Computed values

rev-vdW-DF2 gives defect chalcopyrite CdIn2Te4 in I-4 a computed Eg^dir of 0.70 eV. Experiment gives it a smallest direct gap of 1.25 eV (293 K, unpolarized, optical absorption).
CAM-B3LYP predicts that CdI2-type iron diiodide (at the r2SCAN+U+rVV10 geometry) has a computed Eg^dir of 5.59 eV.
HSEsol predicts that beta-Na2S2 in P63/mmc has a computed Eg^dir of 2.33 eV.
PBE0 predicts that CsCl-type caesium iodide in #221 (after r2SCAN+rVV10 structural relaxation) has a computed Eg^dir of 5.73 eV. In the lab, it shows a band gap of 6.4 eV (host lattice of activated phosphor).